We ran r2SCAN+rVV10 on CaRuGe [P4/nmm] and found that its mean atomic volume is 20.4 Å³/atom.
When Ta3ReTc2 [P4/mmm] is calculated with r2SCAN, the mean atomic volume is 16.0 Å³/atom.
When Na4Ti3OsO12 [Pc] is calculated with PBEsol, the mean atomic volume is 10.9 Å³/atom.
We ran r2SCAN on TiIr2Zn [Fm-3m] and found that its mean atomic volume is 14.1 Å³/atom.
When Fe3GaTe2 [P63/mmc] is calculated with r2SCAN+rVV10, the mean atomic volume is 19.8 Å³/atom.
We ran r2SCAN on Ni3Be2Zn [P4/mmm] and found that its mean atomic volume is 9.6 Å³/atom.
We ran r2SCAN on MgTaN2 [I41/amd] and found that its mean atomic volume is 10.2 Å³/atom.
When HfSnO4 [P21212] is calculated with HSE06, the mean atomic volume is 12.0 Å³/atom.
When GeIBr [P3m1] is calculated with r2SCAN+rVV10, the mean atomic volume is 32.2 Å³/atom.
We ran PBEsol on Ba2Bi [I4/mmm] and found that its mean atomic volume is 42.9 Å³/atom.
We ran r2SCAN+U on NiMnF6 [R-3] and found that its mean atomic volume is 11.5 Å³/atom.
When tantalum monohydride (TaH) [P4/nmm] is calculated with r2SCAN, the mean atomic volume is 10.2 Å³/atom.
We ran PBEsol on BaHoCo2O6 [R3] and found that its mean atomic volume is 11.0 Å³/atom.
We ran r2SCAN+rVV10 on barium cyanate (BaC2O2N2) [R-3] and found that its mean atomic volume is 13.8 Å³/atom.
We ran HSE06 on NaBeH3 [R-3c] and found that its mean atomic volume is 11.9 Å³/atom.
We ran r2SCAN on hexagonal potassium lanthanum fluoride [P-6] and found that its mean atomic volume is 15.5 Å³/atom.